Q: What does RPBE//rev-vdW-DF2 give for Ir(CH2CHCH2) adsorbed on Ir(211) (remark: the same calculation in rev-vdW-DF2 missed its lab check)?
A: The energy of formation from Ir(s), CH₄(g) and H₂(g) is 2.46 eV.

Task: estimate the r²SCAN result for NiAl [Pm-3m] (in shear on (112) along [-1-11], other stresses relaxed).
Answer: change in volume when sheared to 42% strain 1.8 %, change in volume when sheared to 45.5% strain 2.0 %, change in volume when sheared to 49% strain 2.2 % and change in volume when sheared to 52.5% strain 2.4 %

Task: estimate the PBE0-D3(BJ) result for the gas-phase reaction PH2(NMe2) → PH3 + MeN=CH2 (remark: not checked against measurements).
Answer: ΔH‡_298K for a single step 307.0 kJ mol⁻¹ and ΔS‡ (298 K, 1 bar), one step -4 J/(mol K)

Q: What does optB88-vdW//r2SCAN+rVV10 give for the reaction Ru(tmm)(CO)3 → Ru(tmm)(CO)2* + CO (Ru(tmm)(CO)3 = tricarbonyl(trimethylenemethane)ruthenium) on hydroxylated monoclinic ZrO₂(1̄11) with 4.5 bridging OH nm⁻² (1.33 nm² cell) (remark: not checked against measurements)?
A: The ΔE, separated reactants → adsorbed products is 0.32 eV, the reaction energy from the separated reactants to the separated products is 0.43 eV and the desorption energy of the gaseous by-product is 0.11 eV.

Task: estimate the rev-vdW-DF2 result for CHCHN* → C₂H₂* + N* on the Si-terminated NiSi₂(111) surface (remark: not checked against measurements).
Answer: ΔE of reaction with adsorbates at infinite separation 1.12 eV

Task: estimate the TASK on r2SCAN geometries result for SiGe (space group F-43m) doped with 3.7×10²⁰ cm⁻³ Al occupying 1.56% of the Ge sublattice (ordered alloy, periodic array of neutral dopants, at the undoped r2SCAN lattice, no spin-orbit coupling) (remark: not checked against measurements).
Answer: hole–dopant coupling strength (RMS matrix element × cell volume, Δk = 0.49 Å⁻¹, 0.26 eV from the VBM) 48 eV Å³

Q: What does a collision-limit estimate on CCSD(T)//PBE0-D3(BJ) with Lindemann falloff give for the gas-phase reaction cyclo[C(CH3)CH2CH2CH2CH2CH] → cyclo[C(CH3)CHCH2CH2CH2CH] + H (remark: not checked against measurements)?
A: The log10 of an upper bound on the rate constant in s⁻¹ at 300 °C, in 100 Pa of N₂ is -14.9.

Q: What does PBE0-D3(BJ) give for the gas-phase reaction FeBr2 → FeBr + Br (remark: a ground state's spin is unsure)?
A: The bond dissociation enthalpy (BDE) at 298 K is 407.5 kJ mol⁻¹ and the ΔS of reaction at T = 298 K and p = 1 bar is 124 J/(mol K).

Q: What does rev-vdW-DF2 give for a 4-atom Au cluster on the bare, p(2×2)-reconstructed Ge(100) surface with buckled dimers (lowest form found, unreacted with the surface) (remark: the same calculation in r2SCAN+rVV10 missed its lab check; rests on an intact structure that is metastable against reacting with the surface; the flat form isn't level)?
A: The E/atom above the bulk metal is 0.38 eV, the per-atom atomisation energy of the adsorbed cluster into gas-phase atoms, leaving the clean slab is 2.99 eV and the E_2 + E_2 − E_N (adsorbed clusters, N the total number of atoms) is 0.37 eV.

Task: estimate the r²SCAN result for an O atom (bonded to 1 In and 3 Zn; 2.84 Å from the defect) at interstitial H (charge -1; as H on metal; nearest metals Zn at 1.7 Å, Zn at 1.8 Å, Zn at 2.2 Å, Zn at 2.7 Å and Zn at 2.9 Å) in amorphous 1:1:4 indium-gallium-zinc oxide (remark: not checked against measurements; a learned potential made the glass; usually not the lowest form at this charge; without the cell's charged background, about 0.2 eV higher per unit of positive charge; with the core hole its sign may differ).
Answer: O 1s XPS binding energy shift (initial-state approximation) referenced to the mean of all O sites in the defect-free film -0.07 eV and initial-state O 1s core-level binding energy shift relative to the same atom in the defect-free structure 0.02 eV

Q: What does r2SCAN+rVV10 give for the etch step CF4(g) → CF3 (on 3 Mo) + F (on 3 Mo) (CF4 breaking its C-F bond) on Mo(110) at zero adsorbate coverage (1.12 nm² cell)?
A: The fluorine-carbon distance in the transition-state geometry, for the bond that breaks is 1.85 Å and the lower bound on the magnitude of the transition-state imaginary frequency is 508 cm-1.

Task: estimate the RPBE on r2SCAN+rVV10 geometries result for Sn adatom on a free-standing GaSe monolayer containing a single top-layer Se vacancy (remark: not checked against measurements; may not be converged; a trap on the path costs more to leave; from below, a trap on the path costs more to leave; assumes that the spin changes freely).
Answer: out-of-plane diffusion barrier across the sheet from the top side, from the landing site 2.17 eV and penetration barrier from below, relative to the landing site 1.04 eV

Task: estimate the PBE0-D3(BJ) result for the gas-phase reaction BCl2(Me-amd) → BCl2 + Me-amd (Me-amd: N,N'-dimethylacetamidinato).
Answer: shortest B-N distance to the leaving ligand in the reactant 1.567 Å, largest B-N separation between the centre and the leaving ligand in the reactant 1.570 Å, total Wiberg-Mayer bond order to the leaving ligand 1.51, Σq_Bader over the atoms of the leaving ligand, reactant state -0.68 e and vertical bond dissociation energy, electronic energy only 662 kJ mol⁻¹

Q: What does r2SCAN+rVV10 give for the reaction Mo(CO)6 → Mo(CO)5* + CO* at a full inhibitor layer of (dimethylamino)trimethylsilane (bound by SiMe3(NMe2) → SiC5H14N* + ½ H2; 2.0 per nm²) on bare (110) face of tungsten (1.48 nm² cell) (remark: not checked against measurements; from a constrained structure, not a true saddle; the inhibitors move aside, over an unknown barrier; the top may be a constrained point on the way into the layer)?
A: The energy of the transition state with respect to the separated reactants is -0.55 eV and the transition-state energy difference between the inhibited and uninhibited surfaces (inhibited − uninhibited, each at its best site) is 5.05 eV.

Q: What does HSE give for N at an interstitial site in fluorite calcium fluoride (remark: a lower state may be missing; this method missed its lab check on levels)?
A: The 0–0 transition energy for hole capture starting from charge state -1 is 4.95 eV, the Franck-Condon shift d_FC for capture of a hole by a center of charge -1 is 2.06 eV, the vertical emission energy for radiative hole capture by the -1 state is 2.90 eV and the photoluminescence linewidth at 300 K for recombination of a valence-band hole with the defect in charge state -1 is 0.85 eV.

Q: What does RPBE//rev-vdW-DF2 give for atomic H adlayer on Co/Si-terminated CoSi₂(110) (1.21 nm² cell) (remark: not checked against measurements)?
A: The mean reaction energy per adsorbate for forming the adlayer from H₂(g), at 17.3 nm⁻² is -0.11 eV and the mean reaction energy per adsorbate for forming the adlayer from H₂(g), at 19.8 nm⁻² is -0.03 eV.

Q: What does harmonic transition-state theory on rev-vdW-DF2 give for the reaction star-C4* → CCC* + C* on Co/Si-terminated CoSi(100) (star-C4: three bare carbon atoms around a fourth) (remark: this method missed its lab check on barriers)?
A: The log10 of the rate constant of the forward reaction in s⁻¹ at 200 °C is -1.9, the log10 of the rate constant of the forward reaction in s⁻¹ at 300 °C is 0.8 and the log10 of the rate constant of the forward reaction in s⁻¹ at 400 °C is 2.7.

Q: What does RPBE//rev-vdW-DF2 give for Al(CH₃CH(CH₃)O)(CH₃)(ad) dissociation to Al(CH₃CH(CH₃)O)(ad) + CH₃(ad) over Al₃Ti(110) with Al termination?
A: The barrier height from the adsorbed reactant to the transition state is 0.78 eV.

Task: estimate the r2SCAN + T-matrix and Boltzmann transport result for F at an interstitial site in carbon [Fd3̄m] (neutral, 1 unpaired electron, 1e20 defects/cm³, 300 K, relaxation-time approximation) (remark: this method missed its lab check; leaves out scattering by the defect's spin or reorientation; rough, as an atom is too loosely held to be harmonic).
Answer: frequency below which phonons contribute 50% of κ_L 12 THz and phonon MFP at 50% thermal conductivity accumulation 360 nm

Q: What does PBE0-D3(BJ)/SMD//B3LYP-D4 give for the aqueous cleavage of the Si-O bond of Si(OH)2(O⁻)-OSiH3 (a cluster model of SiO2 in an alkali) by H3PO4 (3 further explicit waters, etchant at 1 mol/L, an alternative to the lowest path found, associative path) (remark: this method missed its lab check)?
A: The overall free-energy barrier ΔG‡ (25 °C, largest climb from the reactants or any earlier minimum) is 71.0 kJ mol⁻¹.

Q: What does HSE give for an O vacancy in a stack of amorphous SiO2 between Mo(110) electrodes with 1.8 more O per nm² (1.7 Å from the electrode's outer plane at interface 1, at a site bonded to 2 Mo + 1 Si, 8.9×10¹³ per cm²) (remark: one site in one model; only metastable here)?
A: The electron transfer to the electrode from the defect (QTAIM/Bader), number of electrons is 0.37.

Q: What does TASK on r2SCAN geometries give for C2/m β-Ga₂O₃ with 1.67% Ge substitution on the Ga sublattice (6.3×10²⁰ dopants/cm³) (periodic array of neutral dopants, site beside 4 O, at the undoped r2SCAN lattice, site symmetry m, no spin-orbit coupling) (remark: not checked against measurements; another form is close in energy, and other methods may prefer it)?
A: The doped-to-undoped band velocity ratio at the Fermi surface, corrected for supercell band folding is 1, the retained spectral weight (unfolded band, Fermi surface) is 96 %, the proportion of the band's wavefunction weight on Ge sites at E = E_F is 2.9 % and the site-projected band weight at the Fermi surface (replaced atom, before doping) is 0.9 %.

Q: What does HSE06 + Boltzmann transport with a constant mean free path give for CaZn₂Al₂ [I4/mmm] (r2SCAN structure) (remark: the same calculation in r2SCAN missed its lab check)?
A: The ordinary R_H at 295 K (H ∥ a, low-field limit, negative if electron-like) is 1.11 ×10⁻¹⁰ m³/C, the ordinary Hall coefficient R_0 in the low-field limit (T = 295 K, H ∥ c, negative for electrons) is 2.53 ×10⁻¹⁰ m³/C and the orientation-averaged normal Hall coefficient at 295 K (low field, negative for n-type conduction) is 1.58 ×10⁻¹⁰ m³/C.

Q: What does rev-vdW-DF2 give for cyclo[CH₂CHCHCHCHCHCHCH]* → cyclo[CHCHCHCHCHCHCHCH]* + H* on Cu(111)?
A: The breaking C-H bond distance at the TS is 1.56 Å, the imaginary frequency of the transition state (magnitude, rigid slab) is 1007 cm-1, the transition-state net Bader charge of the adsorbate is -0.47 e and the ΔZPE‡ (forward) is -0.19 eV.

Q: What does HSE06 on r2SCAN geometries give for an O atom (bonded to 3 In at 2.09 to 2.11 Å) in amorphous In2O3 (defect-free, quenched sample 1) (remark: such values missed their lab check; a learned potential made the glass)?
A: The nuclear quadrupole coupling constant C_Q of ¹⁷O is 6.06 MHz.

Q: What does RPBE//r2SCAN+rVV10 give for the etch step (*O)2SiF2 + HF(g) + HF(g) → (*O)SiF3 + *OH + HF(g) (HF breaking the Si-O back bond, with a second HF as the proton's relay; once the site has reacted with 1 HF) on amorphous SiO₂ surface with an OH density of 4.1 nm⁻² (at a site where one Si atom starts bonded to F at 1.57, F at 1.58, O at 1.59, O at 1.61 Å, 1.45 nm² cell) (remark: not checked against measurements; one patch of a glass that a learned potential made; one site of one small amorphous model; the surface is metastable, as it has a lower form)?
A: The coadsorption energy of the two molecules before reaction (negative = bound) is -0.68 eV, the reaction energy from the separated reactants to the separated products is -0.48 eV, the ΔE_rxn (separated reactants → adsorbed products, before desorption) is -0.73 eV and the product desorption energy is 0.25 eV.

Q: What does HSE06 on r2SCAN geometries give for a Zn atom (bonded to 4 O at 1.94 to 2.03 Å) in amorphous In-Zn oxide (In:Zn = 1:3) (defect-free, quenched sample 3) (remark: such values missed their lab check; a learned potential made the glass)?
A: The ⁶⁷Zn C_Q is 35.0 MHz.

Task: estimate the transition-state theory with Eckart tunneling on PBE0-D3(BJ)//ωB97X-D3(BJ) result for the gas-phase protolysis MoF6 + HN(CH3)2 → Mo(N(CH3)2)F5 + HF (remark: the same calculation in ωB97M-V missed its lab check on rates).
Answer: log10 of the bimolecular rate constant in cm³/(molecule·s) at 100 °C (high-pressure limit) -21.6, log10 of the bimolecular rate constant in cm³/(molecule·s) at 200 °C (high-pressure limit) -20.1, log10 of the bimolecular rate constant in cm³/(molecule·s) at 300 °C (high-pressure limit) -19.1 and log10 of the bimolecular rate constant in cm³/(molecule·s) at 400 °C (high-pressure limit) -18.4

Task: estimate the r2SCAN+rVV10//rev-vdW-DF2 result for solid Ta(C5H15N2Si)2(C7H7)(NtBu) (C5H15N2Si has SMILES CN(C)[N-][Si](C)(C)C, C7H7 has SMILES [CH2-]c1ccccc1) (molecular crystal, space group P21/c, 4 formula units per primitive cell) (remark: the same calculation in rev-vdW-DF2 missed its lab check on differences between like compounds).
Answer: electronic sublimation energy (no vibrational corrections) 150.7 kJ mol⁻¹ and heat of sublimation at 298 K (approximated as static energy − 2RT) 145.8 kJ mol⁻¹

Task: estimate the optB86b-vdW result for a parallel bilayer of SnSe2 on HfSe2 midway between AbC AbC and AbC BcA stacking (sites lettered from the bottom, anions in capitals, strained to a common lattice) (remark: not checked against measurements; sensitive to the choice of valence shells).
Answer: E − E(AbC AbC) 24.36 meV per unit cell and vertical separation between the closest atomic planes of neighboring layers 3.170 Å

Q: What does ωB97M(2) with measured sublimation enthalpies give for the reaction Rh(EtCp)(cod)(g) + 15 NH3(g) → Rh(s) + 15 HCN(g) + 51/2 H2(g) (cod: 1,5-cyclooctadiene) (remark: the same calculation in ωB97M-V missed its lab check)?
A: The enthalpy of reaction at 298 K is 27.19 eV.

Task: estimate the PBE0-D3(BJ)/SMD//B3LYP-D4 with 12 explicit outer waters result for the aqueous equilibrium [WO3(O2)]²⁻ + H2O2 ⇌ [WO(O2)2(OH)2]²⁻ (ligand, in any protonation state: peroxide) (remark: not checked against measurements, and ωB97M-V/SMD's mean absolute error on binding constants is 1.8 log units).
Answer: log K at 25 °C 1.4